amorphous phase of TiO$_2$, one triplet O2 molecule, at one cell's bottleneck, in a ring of 6 Ti and 6 O atoms, centred 1.53 Å from the nearest atom of the undisturbed glass, closest contact O to O 2.27 Å by r2SCAN+rVV10 (remark: a learned potential made the glass; bonds of the glass change; the search can miss sites where the gas takes an electron or reacts; a lower path may be missing) => length of the activated jump 2.1 Å, largest net host-atom displacement for the hop across the barrier 2.2 Å, hopping barrier for that one jump from its shallower minimum, using coarser settings 0.47 eV, saddle-point energy of that single hop relative to its lower-energy endpoint (lower-precision settings) 1.08 eV
fluorosilicate glass (SiOF) with 7% F (modelled as Si36F8O68), one HCl molecule, at one cell's bottleneck, in a ring of 10 Si and 10 O atoms, centred 1.74 Å from the nearest atom of the undisturbed glass, closest contact H to O 1.82 Å by r2SCAN+rVV10 (remark: the glass is a bond-switching model) => length of the activated jump 2.7 Å, largest net host-atom displacement for the hop across the barrier 1.6 Å, hopping barrier for that one jump from its shallower minimum, using coarser settings 0.24 eV, saddle-point energy of that single hop relative to its lower-energy endpoint (lower-precision settings) 0.32 eV
amorphous phase of TiSi$_2$O$_6$, one triplet O2 molecule, at one cell's bottleneck, in a ring of 1 Ti, 7 Si and 8 O atoms, centred 1.69 Å from the nearest atom of the undisturbed glass, closest contact O to O 2.51 Å by r2SCAN+rVV10 (remark: a learned potential made the glass; the search can miss sites where the gas takes an electron or reacts) => length of the activated jump 6.0 Å, largest net host-atom displacement for the hop across the barrier 0.7 Å, hopping barrier for that one jump from its shallower minimum, using coarser settings 0.76 eV, saddle-point energy of that single hop relative to its lower-energy endpoint (lower-precision settings) 0.90 eV
amorphous phase of GeSe, one N2 molecule, at one cell's bottleneck, in a ring of 9 Ge and 6 Se atoms, centred 2.09 Å from the nearest atom of the undisturbed glass, closest contact N to Ge 2.50 Å by r2SCAN+rVV10 (remark: a learned potential made the glass; a lower path may be missing; the top is approximate, as no saddle converged) => length of the activated jump 5.7 Å, largest net host-atom displacement for the hop across the barrier 1.6 Å, hopping barrier for that one jump from its shallower minimum, using coarser settings 0.63 eV, saddle-point energy of that single hop relative to its lower-energy endpoint (lower-precision settings) 0.94 eV